| Crystal | Symmetry | System | Theory | Remark | Result |
|---|---|---|---|---|---|
| LuSc2Te2Br5 | No. 2 | - | HSE06 | - | computed minimum direct energy gap 1.29 eV |
| LiMnTiO4 | C2/m | - | r2SCAN+U | - | crystallographic density D_x 3.84 g cm⁻³; formation energy with respect to competing phases 60 meV per atom |
| Cs2BaEuBr6 | No. 14 | - | PBE | - | maximum magnetic moment on an individual atom 6.88 Bohr magnetons; spontaneous magnetization 0.18 T; ferromagnetic stabilization energy relative to the lowest competing magnetic order 0.0 meV per magnetic atom |
| (H3O)Cl3 | No. 8 | - | r2SCAN+D4 | - | crystallographic density D_x 1.80 g cm⁻³; formation energy with respect to competing phases 31 meV per atom |
| Li11Sr2N5 | No. 65 | - | r2SCAN | - | ΔE_f -0.47 eV/atom |
| TiAg | No. 123 | - | r2SCAN | - | crystallographic density D_x 7.52 g cm⁻³; formation energy with respect to competing phases 48 meV per atom; energy of cohesion 3.78 eV/atom; DOS at E_F 0.74 per eV per atom |
| LaCoAl3 | No. 107 | - | r2SCAN | - | ΔE_f -0.39 eV/atom |
| B-type thulium sesquioxide | - | gap: HSE06, wavelength: 589, thickness: 500 | PBE with independent particles and HSE06's gap, at 589 nm | 4f levels left out | refractive index n at 589 nm (below the direct band gap) 2.00; optical birefringence at λ = 589 nm (provided ħω is below the direct bandgap) 0.039 |
| CaCo5 | No. 191 | - | r2SCAN | - | ΔE_f 0.08 eV/atom |
| Y3Au7In2 | No. 164 | - | r2SCAN | - | crystallographic density D_x 12.55 g cm⁻³; energy of cohesion 4.18 eV/atom; DOS at E_F 0.42 per eV per atom |
| CaRh2As2 | No. 139 | without spin polarization | r2SCAN | - | crystallographic density D_x 7.35 g cm⁻³; energy of cohesion 4.58 eV/atom; DOS at E_F 0.62 per eV per atom |
| MnCuAl2 | No. 225 | without spin polarization | r2SCAN | - | crystallographic density D_x 5.80 g cm⁻³; energy of cohesion 3.62 eV/atom; DOS at E_F 0.534 per eV per atom |